{"formula": "LiBaBi", "sg": "P-6m2", "xc": "r2SCAN", "formation energy per atom [eV per atom]": -0.97}
{"formula": "RbK2LaI6", "sg": "R3", "xc": "r2SCAN", "formation energy per atom [eV per atom]": -1.87}
{"formula": "Mg2HgZnTe4", "sg": "Pmm2", "xc": "PBEsol", "formation energy per atom [eV per atom]": -0.53}
{"formula": "In2CH2", "sg": "P-3m1", "xc": "r2SCAN", "formation energy per atom [eV per atom]": 0.60}